Computed values

According to HSE06, Mg on Ga's site next to P on N's site in wurtzite GaN (P63mc) (charge 0, spin 1/2, about C3v symmetry, nucleus: Ga with 4 N at 1.94 to 1.95 Å, 4.6 Å from the atom with the most spin, mean of 6 alike) has a ⁶⁹Ga quadrupole coupling constant of 2.71 MHz, an EFG asymmetry (Vxx − Vyy)/Vzz of 0.21, a Voronoi atomic spin population ρ of 0.001 electrons and a d-orbital spin population in the atom's PAW sphere of 0.001 electrons.
According to r²SCAN on HSE06 geometries, bromine on the oxygen site (Br_O) in β-gallium oxide (charge +2, spin 1/2, on the O site with 3 Ga at a mean 1.91 Å, about C1 symmetry, nucleus: Ga with 6 O at 1.90 to 2.08 Å, 2.08 Å from the atom with the most spin) (remark: this charge is never the stable one) has a ⁶⁹Ga quadrupole coupling constant of 12.3 MHz and a Voronoi atomic spin population ρ of -0.005 electrons.